DFT results

DFT (PBEsol) run on ZrCuAl2 (space group Cmcm, #63) finished: bulk resistivity at room temperature = 88 μΩ-cm
DFT (PBEsol) run on AuPd2Sn (space group P4/mmm, #123) finished: bulk resistivity at room temperature = 31 μΩ-cm
DFT (PBEsol) run on Rh3Zn (space group P4/mmm, #123), at the lattice parameters of Cu3Zn finished: bulk resistivity at room temperature = 7 μΩ-cm
DFT (r2SCAN) run on LaMgZn2Al2 (space group P-3m1) finished: bulk resistivity at room temperature = 31 μΩ-cm
DFT (PBEsol) run on CaPdAs (space group P-6m2, #187) finished: bulk resistivity at room temperature = 21 μΩ-cm
DFT (r2SCAN) run on Hf2Zr3TiN6 (space group P-62m, #189) finished: bulk resistivity at room temperature = 25 μΩ-cm
DFT (r2SCAN) run on BaCaCuAl (space group R3m), on the lattice of BaCaCuGa finished: bulk resistivity at room temperature = 72 μΩ-cm
DFT (PBEsol) run on VWP2 (space group Pmc21) finished: bulk resistivity at room temperature = 48 μΩ-cm
DFT (PBEsol) run on Pd2InAl (space group P63/mmc) finished: bulk resistivity at room temperature = 7 μΩ-cm
DFT (r2SCAN) run on SrRh2SiAs (space group I4mm, #107) finished: bulk resistivity at room temperature = 50 μΩ-cm
DFT (r2SCAN) run on Co2PdSi2 (space group P4/mbm) finished: bulk resistivity at room temperature = 18 μΩ-cm
DFT (r2SCAN) run on SrAl2GaGe (space group Imm2, #44) finished: bulk resistivity at room temperature = 24 μΩ-cm